Computed values

Within GGA-PBE, a (0 0 1)-oriented surface of cobalt palladium silicide CoPdSi<sub>2</sub> [#4] (thickness t = 4.7 Å) is found to have a mean distance to the nearest neighbour of 2.351 Å, a distance between the film's outermost nuclei of 2.999 Å and a shortest distance between two atoms of 2.306 Å.
CdHg2ZnS2Se2 [Pmm2] was studied in r²SCAN, where its volume equals 26 Å³/atom.
A neutral N vacancy (next to 3 Al and 1 Ga) in In2GaAl3N6 [Cm] (36-atom cell) was studied in GGA-PBEsol (remark: doubtful), where its net spin moment of the cell equals 0.315 μB and its largest spin moment on one atom equals 0.017 μB.
Within GGA-PBEsol, a neutral P vacancy in TiPN3 [Amm2] (30-atom cell) is found to have a mean outward shift of the defect site's first shell of neighbours of -0.046 Å and a largest shift of a host atom of 0.978 Å.
Within r²SCAN, Ta substituting for Hf (next to 4 Al, 6 Hf and 2 Zr) in Hf2ZrAl [Pmm2] (1 in 16) is found to have a density of states within about 0.4 eV of the Fermi level of 0.833 states/eV per atom.
A free-standing 2D crystal of tin oxide SnO [#31] (layer count 4) was studied in PBE+D3(BJ), where its electron affinity equals 3.4 eV. When SnO (P4/nmm) is measured, the electron affinity is 3.8 eV (printed film about 4 nm thick, UPS).
Within rev-vdW-DF2, a neutral vacant tellurium site (VTe) (site 7 of 9) in a sheet of Bi<sub>5</sub>SbTe<sub>9</sub> (30-site supercell, all Δμ = 0 relative to the elemental phases) (remark: doubtful: it includes the strain energy of another functional's geometry) is found to have a formation energy of 1.3 eV.
Within GGA-PBEsol, a (10-11)-oriented surface of indium telluride In<sub>4</sub>Te<sub>3</sub> [#166] (thickness t = 7.4 Å) (remark: doubtful) is found to have a density of states within about 0.2 eV of the Fermi level of 0.284 states/eV per atom.